Computed values

| Formula | Symmetry | System | Method | Remark | Result |
|---|---|---|---|---|---|
| NaLiTaNbO6 | R3 | - | DFT (PBEsol) | - | bulk modulus 83 GPa |
| Hf₂N₂Se | P-3m1 | - | vdW-DF | doubtful: it includes the strain energy of another functional's geometry | formation energy -1.82 eV atom⁻¹ |
| In₄B₂AsP₅ | Cm | - | PET-OMAD-S (machine-learned potential) | - | bulk modulus 81 GPa |
| AlGaH₆ | Imma | neutral V(H) center (next to 2 Ga), 32-atom cell | DFT (PBE) | - | average outward relaxation of the first-neighbor shell around the defect 0.006 Å; max. displacement of host atoms 0.070 Å |
| beta-cristobalite SiO2 | I-42d | Ga substituting for Si, under +1% of biaxial strain in the (001) plane, 1 in 8 | rSCAN | - | net spin magnetisation per cell 1 μ_B; largest on-site spin moment 0.106 μ_B |
| rock salt NaI | - | neutral Iᵢ center, 32-atom cell, Na-rich | MACE-MPA-0 (machine-learned potential) | - | defect formation energy 4.35 eV |
| InBr3 | C2/m | sheet, 2 layers | PBE+D3(BJ) | doubtful | directionally averaged hole effective mass (harmonic mean) 2.377 m_0 |
| BaSrZrTiO₆ | F-43m | - | DFT (PBE) | doubtful: it includes the strain energy of another functional's geometry | mixing enthalpy with respect to Fm-3m BaSrTi₂O₆ and Fm-3m BaSrZr₂O₆ 0.672 meV per atom |